DFT results

At the r²SCAN + dilute-defect thermodynamics level, a vacancy on the silicon sublattice in W$_{5}$Si$_{3}$ [I4/mcm] (4a sublattice of Si) (remark: not checked against measurements) shows an effective formation energy at low temperature (stoichiometric crystal) of 0.78 eV.
According to transition-state theory on ωB97M-V//r²SCAN+rVV10, the reaction N-H* + MoO2(acac)2 → N-MoO2(acac)* + Hacac (MoO2(acac)2 = bis(acetylacetonato)dioxomolybdenum) at a full inhibitor layer of acetic acid (bound by AcOH + NH2* → C2H3O2* + NH3; 4.3 per nm²) on a-Si$_{3}$N$_{4}$ with 4.3 NH$_{2}$/nm² and 4.3 NH/nm² (lateral cell area 1.16 nm², under 10 Pa of gas) (remark: not checked against measurements; an unconfirmed saddle; its edge-sharing tetrahedra may be unusually reactive; one patch of a glass that a learned potential made; the slab has a lower form; with estimated vibrations) has a Arrhenius activation energy of the reaction from the adsorbed state (250 °C) of 1.92 eV, a log10 of the rate constant of the reaction from the adsorbed state in s⁻¹ (250 °C) of -8.1, a log10 of the reverse rate constant in s⁻¹ (250 °C) of 2.5 and a log10 of the reaction probability per collision (250 °C) of -17.1.
According to transition-state theory on HSE06-D3(BJ)//r²SCAN+rVV10, the reaction O-H* + MoOCl4 → O-MoOCl3* + HCl on amorphous SiO2 with 4.1 OH per nm² (1.45 nm² cell, gas at 10 Pa) (remark: r2SCAN+rVV10 missed its lab check on sticking probabilities; one patch of a glass that a learned potential made; the slab has a lower form) has a Arrhenius activation energy of the reaction from the adsorbed state (250 °C) of 0.44 eV, a log10 of the rate constant of the reaction from the adsorbed state in s⁻¹ (250 °C) of 8.0, a log10 of the reverse rate constant in s⁻¹ (250 °C) of 11.6 and a log10 of the reaction probability per collision (250 °C) of -1.1.
According to r²SCAN on r²SCAN+rVV10 geometries, a surface Al atom (bonded to 3 O, and to O of the adsorbate; 0.3 Å above the adsorbate-free surface's top heavy atom; one of 3 alike) beside intact adsorbed Ti(OiPr)4 on pristine (0001) facet of α-phase Al$_{2}$O$_{3}$ (surface coverage 0.73 nm⁻²) has a Bader charge of Al (ground state) of 2.47 e, a Bader charge of Al (with the core hole, counting its charge) of 2.96 e and a range of the initial-state Al 2p3/2 shifts over the like atoms (highest less lowest) of 0.18 eV.